DFT results

Q: What does r2SCAN+SOC give for LaCaAuAg in F-43m (on the lattice of SrCaAuAg)?
A: The DOS within ~0.2 eV of E<sub>F</sub> is 0.712 states/eV per atom and the average band velocity magnitude at E<sub>F</sub> is 4.363 10⁵ m/s.

Q: What does DFT-PBEsol give for Ga4AlN2As3 in R3m (on the lattice of Ga4AlN2P3)?
A: The DOS within ~0.2 eV of E<sub>F</sub> is 0.107 states/eV per atom.

Task: estimate the DFT-HSE06 result for TiNbRu<sub>3</sub>Ga in Amm2 (uniaxial strain ε = +3% along [001]).
Answer: DOS within ~0.2 eV of E<sub>F</sub> 0.105 states/eV per atom, ΔE vs. the undeformed cell 12.53 meV atom⁻¹ and applied uniaxial stress (σ > 0 for tension) 9.189 GPa

Q: What does DFT-r2SCAN give for Hf<sub>2</sub>ZrRh in P4/mmm (uniaxial strain ε = -1.6% along [110])?
A: The DOS within ~0.2 eV of E<sub>F</sub> is 0.863 states/eV per atom, the average band velocity magnitude at E<sub>F</sub> is 3.594 10⁵ m/s, the ΔE vs. the undeformed cell is 2.072 meV atom⁻¹ and the applied uniaxial stress (σ > 0 for tension) is -2.090 GPa.

Q: What does r2SCAN+rVV10 give for LaCoCu<sub>2</sub> in R3m?
A: The DOS within ~0.2 eV of E<sub>F</sub> is 0.839 states/eV per atom and the average band velocity magnitude at E<sub>F</sub> is 3.124 10⁵ m/s.

Q: What does WC give for TaMn<sub>4</sub>Ru in F-43m?
A: The DOS within ~0.2 eV of E<sub>F</sub> is 0.962 states/eV per atom.

Task: estimate the DFT-PBEsol result for BaNi<sub>2</sub>P<sub>2</sub> in I4/mmm (ε<sub>biax</sub> = +3.6% in the (001) plane).
Answer: DOS within ~0.2 eV of E<sub>F</sub> 0.700 states/eV per atom, ΔE vs. the undeformed cell 14.45 meV atom⁻¹ and ⟨σ<sub>∥</sub>⟩ (tension positive) 3.858 GPa

Task: estimate the r2SCAN+D3(BJ)-ATM result for Lu3Zn2Ga in P4/mmm (on the lattice of Y3Zn2Ga).
Answer: DOS within ~0.2 eV of E<sub>F</sub> 0.626 states/eV per atom

Task: estimate the DFT-HSE06 result for W<sub>3</sub>VC<sub>4</sub> in Pmm2.
Answer: DOS within ~0.2 eV of E<sub>F</sub> 0.326 states/eV per atom

Task: estimate the DFT-HSE06 result for HfRh2Ni in P4/mmm.
Answer: DOS within ~0.2 eV of E<sub>F</sub> 0.688 states/eV per atom and average band velocity magnitude at E<sub>F</sub> 4.260 10⁵ m/s

Task: estimate the MS2 result for Ta<sub>2</sub>MoPd in Fm-3m (in the Hf<sub>2</sub>MoPd lattice).
Answer: DOS within ~0.2 eV of E<sub>F</sub> 1.076 states/eV per atom and average band velocity magnitude at E<sub>F</sub> 3.381 10⁵ m/s

Q: What does r2SCAN+SOC give for TaIr2Cu in I4/mmm (+1.6% biaxial strain in the (001) plane)?
A: The DOS within ~0.2 eV of E<sub>F</sub> is 0.469 states/eV per atom, the average band velocity magnitude at E<sub>F</sub> is 5.197 10⁵ m/s, the ΔE vs. the undeformed cell is 4.707 meV atom⁻¹ and the ⟨σ<sub>∥</sub>⟩ (tension positive) is 3.156 GPa.

Task: estimate the DFT-r2SCAN result for MoRuNiAl in F-43m.
Answer: DOS within ~0.2 eV of E<sub>F</sub> 0.989 states/eV per atom, average band velocity magnitude at E<sub>F</sub> 2.245 10⁵ m/s, spin polarization P close to the Fermi level -57.63 % and max. atomic spin moment m<sub>s</sub> 0.675 Bohr magnetons

Q: What does DFT-r2SCAN give for Cu<sub>2</sub>Ga<sub>3</sub> in P-3m1 (uniaxial strain ε = +1.5% along [0001])?
A: The DOS within ~0.2 eV of E<sub>F</sub> is 0.346 states/eV per atom, the ΔE vs. the undeformed cell is 1.606 meV atom⁻¹ and the applied uniaxial stress (σ > 0 for tension) is 1.887 GPa.

Task: estimate the rev-vdW-DF2 result for NbIr<sub>7</sub> in Fm-3m.
Answer: DOS within ~0.2 eV of E<sub>F</sub> 0.792 states/eV per atom

Task: estimate the PBEsol+SOC result for Ti<sub>3</sub>Mo<sub>2</sub>Pt in P4/mmm (at p = 4 GPa).
Answer: DOS within ~0.2 eV of E<sub>F</sub> 0.992 states/eV per atom

Q: What does DFT-HSE06 give for RuCoAl<sub>2</sub> in Fm-3m?
A: The DOS within ~0.2 eV of E<sub>F</sub> is 0.227 states/eV per atom and the average band velocity magnitude at E<sub>F</sub> is 9.746 10⁵ m/s.

Q: What does r2SCAN+rVV10 give for SnSiC<sub>3</sub> in R-3m?
A: The DOS within ~0.2 eV of E<sub>F</sub> is 0.107 states/eV per atom.

Task: estimate the DFT-r2SCAN result for ZrAuCuAl in F-43m.
Answer: DOS within ~0.2 eV of E<sub>F</sub> 0.330 states/eV per atom, average band velocity magnitude at E<sub>F</sub> 6.852 10⁵ m/s, polarization-averaged intraband plasma energy 5.254 eV and bulk resistivity × MFP, directional mean 13.51 10⁻¹⁶ Ω m²

Q: What does DFT-PBEsol give for Ti<sub>6</sub>AlSb<sub>2</sub> in P-62m (in the Ti<sub>6</sub>SnSb<sub>2</sub> lattice)?
A: The DOS within ~0.2 eV of E<sub>F</sub> is 0.504 states/eV per atom.

Task: estimate the TPSS result for RuCo2Ga in Fm-3m (on the lattice of FeCo2Ga).
Answer: DOS within ~0.2 eV of E<sub>F</sub> 0.655 states/eV per atom, average band velocity magnitude at E<sub>F</sub> 3.544 10⁵ m/s, spin polarization P close to the Fermi level -19.24 % and max. atomic spin moment m<sub>s</sub> 1.434 Bohr magnetons

Task: estimate the SCAN+rVV10 result for Nb<sub>4</sub>CuSn in I422 (in the Nb<sub>4</sub>CuGa lattice).
Answer: DOS within ~0.2 eV of E<sub>F</sub> 0.678 states/eV per atom

Task: estimate the DFT-r2SCAN result for BaTeSe2 in P4mm (-1% biaxial strain in the (001) plane) (remark: doubtful: the k-points may have missed a band edge, or a crossing of bands).
Answer: DOS within ~0.2 eV of E<sub>F</sub> 0.008 states/eV per atom

Q: What does DFT-HSE06 give for Y<sub>2</sub>AuAg<sub>3</sub> in P4mm?
A: The DOS within ~0.2 eV of E<sub>F</sub> is 0.318 states/eV per atom.